Crystal; Case; Functional; Remark; Result
a-InGaZnO4; "O atom (bonded to 1 In and 2 Ga; 3.90 Å from the defect) at an O vacancy (charge +2; the missing O was bonded to 1 In, 2 Ga and 1 Zn; nearest metals In at 2.3 Å, Zn at 2.3 Å, Ga at 2.4 Å, Ga at 2.7 Å and Ga at 2.9 Å)"; HSE06 on r2SCAN geometries; "such values missed their lab check; a learned potential made the glass; includes a lasting rearrangement of the glass"; ¹⁷O NMR quadrupolar coupling parameter C_Q 5.72 MHz
a-SiO2 with a surface OH coverage of 4.1 per nm²; "reaction O-H* + Ru(dmpd)2 → O-Ru(dmpd)* + Hdmpd (Ru(dmpd)2 = bis(2,4-dimethylpentadienyl)ruthenium) at a full inhibitor layer of (dimethylamino)trimethylsilane (bound by SiMe3(NMe2) + H* → SiC3H9* + C2H7N; 2.8 per nm²), 1.45 nm² cell"; r2SCAN+rVV10; "not checked against measurements; from a constrained structure, not a true saddle; one patch of a glass that a learned potential made; the slab has a lower form"; "ΔETS (vs. separated reactants) 2.60 eV; barrier height measured from the adsorbed state 3.19 eV; ETS(inhibited) − ETS(uninhibited), each at its best site 2.49 eV"
antipolar o-HfO2 (100) film (Pbca, freestanding, 12 cation layers thick); indexed on a 10.0 × 5.2 × 5.0 Å cell, bare; r2SCAN+rVV10; "not checked against measurements; the k-mesh can miss a band edge"; EA (bulk band edge, mean of both faces) 3.00 eV
a-Si3N4 slab terminated by NH2 (4.3 nm⁻²) and NH (4.3 nm⁻²); reaction AsH3 → AsH2* + H* (with the H going to the surface's N, opening one of the surface's Si-N bonds), 1.16 nm² cell; ωB97M-V//r2SCAN+rVV10; "r2SCAN+rVV10 missed its lab check on barriers; its edge-sharing tetrahedra may be unusually reactive; one patch of a glass that a learned potential made; the slab has a lower form"; "barrier height measured from the adsorbed state 1.11 eV; ΔETS (vs. separated reactants) 0.69 eV"
SiH2OC(CH3)(CHC(CH3)(O))(a) → SiHOC(CH3)(CHC(CH3)(O))(a) + H(a) on molybdenum(321); -; r2SCAN+rVV10//rev-vdW-DF2; the same calculation in rev-vdW-DF2 missed its lab check; forward activation barrier from the adsorbed reactant 0.16 eV
bare Ru(0001); reaction thiophene → C4H4S* (with its ring open), 1.01 nm² cell; RPBE//r2SCAN+rVV10; not checked against measurements; ΔE_rxn (separated reactants → adsorbed products) -1.96 eV
Si(111) with one F on each top Si atom; etch step (*Si)3Si• + SF4(g) → (*Si)3SiF + SF3(g) (the dangling bond taking F from SF4), 1.15 nm² cell; r2SCAN+rVV10; -; "interatomic Si-F distance in the activated complex (bond made by the reaction) 2.08 Å; fluorine-sulfur distance in the transition-state geometry, for the bond that breaks 1.96 Å; lower bound on the magnitude of the transition-state imaginary frequency 222 cm-1"